First-principles data

We ran r²SCAN with semicore states on an O atom (bonded to 2 In and 1 Zn at 1.90 to 2.09 Å) in amorphous InGaZnO4 of low density (4.75 g/cm³) (defect-free, quenched sample 8) (remark: such values missed their lab check; a learned potential made the glass) and found that its ¹⁷O quadrupole coupling constant (C_Q) is 4.57 MHz.